{"compound": "SnGeO4", "space_group": "No. 109", "method": "SevenNet-l3i5+D3(BJ) (machine-learned potential)", "energy of formation [eV per atom]": -1.7}
{"compound": "GaIn3TeSe3", "space_group": "No. 6", "system": "atomically thin sheet, 2 layers", "method": "r2SCAN+D3(BJ)", "remark": "doubtful", "ionization potential [eV]": 5.4}
{"compound": "HgZn5Se3Te3", "space_group": "P3m1", "system": "P substituting for Se (site 2 of 3), 1 in 12", "method": "PET-MAD-S 1.6 (machine-learned potential)", "substitution energy [eV]": 1.6}
{"compound": "Mo2Si", "space_group": "I4/mcm", "method": "HSE", "density of states within about 0.4 eV of the Fermi level [states/eV per atom]": 0.557}
{"compound": "Ni2Pt3CoFe2", "space_group": "No. 47", "system": "substitutional Al impurity at the Fe site, 1 in 8", "method": "r²SCAN", "substitution energy [eV]": -1.3}
{"compound": "SnGe11", "space_group": "No. 21", "system": "substitutional Pb impurity at the Sn site, 1 in 4", "method": "DFT-LDA", "density of states within about 0.4 eV of the Fermi level [states/eV per atom]": 0.052}
{"compound": "Si4C", "space_group": "No. 44", "system": "neutral Cu at an interstitial site, 30-atom cell", "method": "r2SCAN+rVV10", "density of states within about 0.4 eV of the Fermi level [states/eV per atom]": 0.115}
{"compound": "CdTlNaTe2", "space_group": "No. 12", "method": "r²SCAN", "lattice constant a [Å]": 18.20, "lattice constant b [Å]": 4.811, "lattice constant c [Å]": 8.866}